DFT results

A C atom (in C3CoNO4; bonded to O, and to O and Ir of the surface) of reacted Co(CO)3(NO) (split into C2CoNO3 (on Ir) and CO (on Ir and O)) on Ir(111)-(2×2) with 0.25 ML of O in fcc sites (adsorbate coverage of 0.98 per nm²) was studied in r²SCAN ΔSCF on r²SCAN+rVV10 geometries (remark: its lab check passed, but had no case like this; other products may be lower), where its binding energy of the C 1s photoemission line (zero at the Fermi level, calibrated using one measured line) equals 286.54 eV. Within HSE06 ΔSCF on r²SCAN+rVV10 geometries, a C atom (bonded to 3 H and O) of intact adsorbed MeOH on hydroxylated monoclinic HfO2(-111), with 2.3 terminal OH, 2.3 bridging OH and 2.3 H2O per nm² (coverage 0.76 per nm²) (remark: its lab check passed, but had no case like this) is found to have a C 1s binding energy (referenced to the vacuum level of the adsorbate-free surface, calibrated to one measured line) of 292.08 eV. A C atom (bonded to 3 H and N; C-N 1.46 Å; one of 2 alike) of intact adsorbed Hf(NEtMe)4 on amorphous InGaZnO₄ bearing 6.9 OH groups per square nanometer (adsorbate coverage of 0.43 per nm²) was studied in HSE06 ΔSCF on r²SCAN+rVV10 geometries (remark: its lab check passed, but had no case like this; one small patch, and a learned potential made the glass; the surface is metastable, as it has a lower form; at best metastable, as a reacted form is lower), where its C 1s binding energy (referenced to the vacuum level of the adsorbate-free surface, calibrated to one measured line) equals 289.89 eV. Within r²SCAN ΔSCF on r²SCAN+rVV10 geometries, a C atom (bonded to H and 2 C; one of 5 alike) of intact adsorbed aniline on bare Cu2O(111) (coverage 0.81 per nm²) (remark: its lab check passed, but had no case like this; another termination may be more stable; the surface is metastable, as it has a lower form; includes a rearrangement of the slab; less sure, as electrons probably drifted into a level that the hole pulls down) is found to have a C 1s binding energy (referenced to the vacuum level of the adsorbate-free surface, calibrated to one measured line) of 289.86 eV. Within RPBE ΔSCF on r²SCAN+rVV10 geometries, a C atom (in C14H17Ru; bonded to H, 2 C and Ru, and to Ta of the surface) of reacted Ru(EtCp)2 (split into C14H17Ru (on Ta) and H (on Ta)) on bare (110)-oriented tantalum surface (adsorbate coverage of 0.81 per nm²) (remark: its lab check passed, but had no case like this; other products may be lower) is found to have a binding energy of the C 1s photoemission line (zero at the Fermi level, calibrated using one measured line) of 284.70 eV. Within r²SCAN ΔSCF on r²SCAN+rVV10 geometries, a C atom (bonded to H, 2 C and Ru; one of 4 alike) of intact adsorbed RuCp2 on bare (110)-oriented tungsten surface (adsorbate coverage of 0.88 per nm²) (remark: its lab check passed, but had no case like this; partly dissociated, with a bond stretched by over 18%) is found to have a binding energy of the C 1s photoemission line (zero at the Fermi level, calibrated using one measured line) of 284.49 eV. Within r²SCAN ΔSCF on r²SCAN+rVV10 geometries, a C atom (bonded to 3 H and C) of intact adsorbed BuPO3H2 on hydroxylated anatase TiO₂ (001) facet with 4.7 singly coordinated OH groups per nm² (adsorbate coverage of 0.78 per nm²) (remark: its lab check passed, but had no case like this; the real surface's full reconstruction is left out) is found to have a C 1s binding energy (referenced to the vacuum level of the adsorbate-free surface, calibrated to one measured line) of 290.30 eV. Within PBEsol ΔSCF on r²SCAN+rVV10 geometries, a C atom (bonded to O and Co, and to Ni of the surface; one of 2 alike) of intact adsorbed dicobalt hexacarbonyl tert-butylacetylene on bare Pnma-NiSi(010) (shortest cell edge along b) (adsorbate coverage of 0.44 per nm²) (remark: its lab check passed, but had no case like this; the thin slab distorts; the surface is metastable, as it has a lower form; partly dissociated, with a bond stretched by over 18%; a bond of the surface opens) is found to have a binding energy of the C 1s photoemission line (zero at the Fermi level, calibrated using one measured line) of 285.80 eV. A C atom (bonded to H, 2 C and Ru; C-C 1.50 to 1.54 Å, C-Ru 2.15 Å; one of 2 alike) of intact adsorbed (benzene)(1,3-cyclohexadiene)ruthenium on bare (0001)-oriented cobalt surface (adsorbate coverage of 1.19 per nm²) was studied in PBEsol ΔSCF on r²SCAN+rVV10 geometries (remark: its lab check passed, but had no case like this; partly dissociated, with a bond stretched by over 18%), where its binding energy of the C 1s photoemission line (zero at the Fermi level, calibrated using one measured line) equals 283.96 eV. A C atom (bonded to 4 C; C-C 1.52 to 1.54 Å) of intact adsorbed 2,2,6,6-tetramethyl-3,5-heptanedione (enol) on bare (0001)-oriented ruthenium surface (adsorbate coverage of 0.63 per nm²) was studied in RPBE ΔSCF on r²SCAN+rVV10 geometries (remark: its lab check passed, but had no case like this), where its binding energy of the C 1s photoemission line (zero at the Fermi level, calibrated using one measured line) equals 285.26 eV. A C atom (in C6H13O3V; bonded to H, O and 2 C) of the adsorbed product of the step O-VO(OiPr)2* + H → O-VO(OiPr)(OCMe2)* + H2 (earlier: VO(OiPr)3 binds at O-H and loses OiPr as iPrOH) on α-cristobalite SiO₂(101) with 4.9 Q³ silanols/nm² (adsorbate coverage of 0.61 per nm²) was studied in PBEsol ΔSCF on r²SCAN+rVV10 geometries (remark: its lab check passed, but had no case like this; the product may have lower forms), where its C 1s binding energy (referenced to the vacuum level of the adsorbate-free surface, calibrated to one measured line) equals 291.54 eV. A C atom (in a molecule with no bond to the surface; bonded to 2 H, N and C; one of 4 alike) of intact adsorbed Hf(NEtMe)4 on β-Si3N4(0001) with 6.0 NH2 and 6.0 NH per nm² (coverage 0.67 per nm²) was studied in r²SCAN ΔSCF on r²SCAN+rVV10 geometries (remark: its lab check passed, but had no case like this), where its C 1s binding energy (referenced to the vacuum level of the adsorbate-free surface, calibrated to one measured line) equals 290.29 eV. Within RPBE ΔSCF on r²SCAN+rVV10 geometries, a C atom (bonded to 3 H and C; one of 3 alike) of intact adsorbed tBuOH on bare (110)-oriented molybdenum surface (adsorbate coverage of 0.89 per nm²) (remark: its lab check passed, but had no case like this) is found to have a binding energy of the C 1s photoemission line (zero at the Fermi level, calibrated using one measured line) of 284.93 eV. A C atom (bonded to 2 C and Si) of intact adsorbed SiPh(OMe)3 on bare (111)-oriented copper surface (adsorbate coverage of 0.67 per nm²) was studied in r²SCAN ΔSCF on r²SCAN+rVV10 geometries (remark: its lab check passed, but had no case like this), where its binding energy of the C 1s photoemission line (zero at the Fermi level, calibrated using one measured line) equals 284.19 eV. Within PBEsol ΔSCF on r²SCAN+rVV10 geometries, a C atom (in C6H18N3Sn; bonded to 3 H and N; C-N 1.48 Å; one of 2 alike) of reacted Sn(NMe2)4 (split into C6H18N3Sn (on In) and C2H6N (on P)) on bare InP(110) (coverage 0.68 per nm²) (remark: its lab check passed, but had no case like this; other products may be lower) is found to have a C 1s binding energy (referenced to the vacuum level of the adsorbate-free surface, calibrated to one measured line) of 290.26 eV. Within HSE06 ΔSCF on r²SCAN+rVV10 geometries, a C atom (bonded to H and 2 C, and to Ge of the surface) of intact adsorbed pyrrole on bare Ge(100) p(2×2) surface with tilted dimers (adsorbate coverage of 0.78 per nm²) is found to have a C 1s binding energy (referenced to the vacuum level of the adsorbate-free surface, calibrated to one measured line) of 289.85 eV. Within HSE06 ΔSCF on r²SCAN+rVV10 geometries, a C atom (bonded to N and 3 C; one of 2 alike) of intact adsorbed W(NtBu)2(NMe2)2 on bare MgO(100) (coverage 0.57 per nm²) (remark: its lab check passed, but had no case like this) is found to have a C 1s binding energy (referenced to the vacuum level of the adsorbate-free surface, calibrated to one measured line) of 290.80 eV. Within r²SCAN ΔSCF on r²SCAN+rVV10 geometries, a C atom (in C2H5Zn; bonded to 3 H and C) of the adsorbed product of the step ZnEt2 → ZnEt* + Et* on bare Ni(111) (coverage 1.20 per nm²) (remark: its lab check passed, but had no case like this; the product may have lower forms; the hole is probably overscreened in this small cell; a charge-transfer final state, so the main line may lie higher) is found to have a binding energy of the C 1s photoemission line (zero at the Fermi level, calibrated using one measured line) of 284.28 eV. A C atom (in C2H6N; bonded to 3 H and N; one of 2 alike) of the adsorbed product of the step SiMe3(NMe2) → SiMe3* + NMe2* on clean InAs(110) (adsorbate coverage of 0.64 per nm²) was studied in HSE06 ΔSCF on r²SCAN+rVV10 geometries (remark: its lab check passed, but had no case like this; the product may have lower forms), where its C 1s binding energy (referenced to the vacuum level of the adsorbate-free surface, calibrated to one measured line) equals 289.45 eV. A C atom (in C3H9Si; bonded to 3 H and Si; one of 3 alike) of reacted SiMe3Cl (split into C3H9Si (on O) and Cl (on Al)) on pristine (11̄02) facet of α-phase Al₂O₃ (adsorbate coverage of 0.82 per nm²) was studied in r²SCAN ΔSCF on r²SCAN+rVV10 geometries (remark: its lab check passed, but had no case like this; other products may be lower), where its C 1s binding energy (referenced to the vacuum level of the adsorbate-free surface, calibrated to one measured line) equals 289.55 eV. Within PBEsol ΔSCF on r²SCAN+rVV10 geometries, a C atom (bonded to 3 H and C) of intact adsorbed Pt(MeCp)Me3 on hydroxylated monoclinic ZrO2(-111), with 4.5 bridging OH per nm² (coverage 0.75 per nm²) (remark: its lab check passed, but had no case like this) is found to have a C 1s binding energy (referenced to the vacuum level of the adsorbate-free surface, calibrated to one measured line) of 289.89 eV. A C atom (in C6H16NSi; bonded to 3 H and C; C-C 1.53 Å) of reacted SiH3(NiPr2) (split into C6H16NSi (on Ga and N) and H (on Ga)) on clean GaN(101̄0) (adsorbate coverage of 1.01 per nm²) was studied in r²SCAN ΔSCF on r²SCAN+rVV10 geometries (remark: its lab check passed, but had no case like this; other products may be lower), where its C 1s binding energy (referenced to the vacuum level of the adsorbate-free surface, calibrated to one measured line) equals 289.77 eV. A C atom (bonded to 3 H and C) of intact adsorbed EtCOOH on clean, distorted cubic TaN(100) surface (adsorbate coverage of 0.65 per nm²) was studied in r²SCAN ΔSCF on r²SCAN+rVV10 geometries (remark: its lab check passed, but had no case like this; the thin slab distorts; the surface is metastable, as it has a lower form; the slab is probably too thin, so it may be 0.4 eV off; at best metastable, as a reacted form is lower), where its binding energy of the C 1s photoemission line (zero at the Fermi level, calibrated using one measured line) equals 285.92 eV. Within r²SCAN ΔSCF on r²SCAN+rVV10 geometries, a C atom (bonded to 2 H, C and Si) of intact adsorbed Si(nPr)(OMe)3 on bare TiN(100) (coverage 0.56 per nm²) (remark: its lab check passed, but had no case like this; the hole is probably overscreened in this small cell) is found to have a binding energy of the C 1s photoemission line (zero at the Fermi level, calibrated using one measured line) of 285.43 eV. Within HSE06 ΔSCF on r²SCAN+rVV10 geometries, a C atom (in C2H6Al; bonded to 3 H and Al; one of 2 alike) of the adsorbed product of the step O-H* + AlMe3 → O-AlMe2* + CH4 on (100) surface of Si₀.₅Ge₀.₅ with each dimer capped by OH at silicon and H at germanium, the groups alternating sides along the row (adsorbate coverage of 0.82 per nm²) (remark: its lab check passed, but had no case like this; one random arrangement of the alloy; the product may have lower forms) is found to have a C 1s binding energy (referenced to the vacuum level of the adsorbate-free surface, calibrated to one measured line) of 288.65 eV. Within HSE06 ΔSCF on r²SCAN+rVV10 geometries, a C atom (in C2H4; bonded to 2 H and C, and to C of the surface) of reacted C2H4 (turned into C3H7 (with CH3 from the slab, on Si)) on CH₃–Si(111) with 100% coverage of the atop sites (adsorbate coverage of 0.87 per nm²) (remark: other products may be lower) is found to have a C 1s binding energy (referenced to the vacuum level of the adsorbate-free surface, calibrated to one measured line) of 288.96 eV.